Calculations on Sn$_6$NbOF$_{15}$ (Cc, no. 9) with r2SCAN yield a formation energy of -2.60 eV/atom.
Calculations on Mg$_3$PtAl$_3$Si$_2$ (P-62m, no. 189) with r2SCAN yield a formation energy of -0.44 eV/atom.
With r²SCAN+rVV10, we obtain for CaSc$_4$Sb$_5$ (Immm, no. 71) an interband ε2 (3 eV) of 13 and an interband ε2 (5 eV) of 7.6.
With r2SCAN, we obtain for HfZr$_2$Rh$_5$ (Pbam, no. 55) a states at the Fermi level of 0.39 per eV per atom.
Calculations on CsAc$_2$AgS$_4$ (Cmcm, no. 63) with r²SCAN+rVV10 yield a band centre from the valence band top (filled shells, Ac 5f) of -2.46 eV, an electrons per atom (filled shells, S 3p) of 4.8 and a band centre from the valence band top (filled shells, S 3p) of -1.77 eV.
With r²SCAN+rVV10, we obtain for PdPt$_3$Se$_8$ (R-3m, no. 166) an interband ε2 (0.5 eV) of 2.2, an interband ε2 (0.75 eV) of 2.4, an interband ε2 (1 eV) of 6.7, an interband ε2 (1.25 eV) of 10, an interband ε2 (1.5 eV) of 19 and an interband ε2 (2 eV) of 19.
With r2SCAN, we obtain for Fe$_5$Ni$_6$Ir (Immm, no. 71) a magnetisation of 1.65 T and a spin polarisation at Fermi level of -42 %.
With r2SCAN, we obtain for Tm$_2$Fe$_{12}$P$_7$ (P-6, no. 174) a mean Bader charge (Tm) of 1.63 e, a mean Bader charge (Fe) of 0.34 e and a mean Bader charge (P) of -1.05 e.
Calculations on PdAgZn$_3$ (P2$_1$/m, no. 11) with r2SCAN yield a formation energy of -0.26 eV/atom.
With r2SCAN, we obtain for SrLa$_2$Co (R-3m, no. 166) a unscreened plasma energy of free electrons of 2.87 eV, a lowest plasmon of 9.19 eV, a plasmonic quality −ε1/ε2 at 633 nm of 0.37, a sunlight absorbed by an opaque piece of 40 %, a daylight through a 10 nm film of 32 % and a width of hyperbolic range of 0.00 eV.
Calculations on Y3Pd4Al7 (C2/m) with r2SCAN yield a mean Bader basin volume (Y) of 15.5 Å³, a mean Bader basin volume (Pd) of 30.4 Å³ and a mean Bader basin volume (Al) of 12.6 Å³.
With r2SCAN, we obtain for Sc$_3$PbC (Pm-3m, no. 221) a mean interband ε2 from 800 to 2500 nm of 8.5.
Calculations on HfPt$_7$ (I4/mmm, no. 139) with r2SCAN yield an electrons per atom (filled shells, Hf 5d) of 2.9, a band centre from the Fermi level (filled shells, Hf 5d) of -4.02 eV, an electrons per atom (filled shells, Pt 5d) of 8.9 and a band centre from the Fermi level (filled shells, Pt 5d) of -3.49 eV.
With r²SCAN+U+rVV10, we obtain for ZnCr$_2$F$_{12}$ (P-1, no. 2) an electron mass (at 13° from [111]) of 8.5 m_e, an electron mass (at 20° from b) of 11 m_e and an electron mass (at 21° from [1−1−1]) of 20 m_e.
Calculations on Eu$_5$Rh$_2$ (C2/c, no. 15) with r2SCAN yield a bulk modulus of 35 GPa.
With r2SCAN, we obtain for LiTlP$_2$O$_7$ (P2$_1$, no. 4) an electron mass (along b) of 0.66 m_e, an electron mass (at 4° from [10−1]) of 0.76 m_e and an electron mass (at 24° from the normal to the bc plane) of 0.97 m_e.